{"formula": "InMo", "sg": "Pm-3m, no. 221", "xc": "MACE-MPA-0 (machine-learned potential)", "single-crystal elastic constant C11 [GPa]": 161.4, "single-crystal elastic constant C12 [GPa]": 182.8, "single-crystal elastic constant C44 [GPa]": 73.41}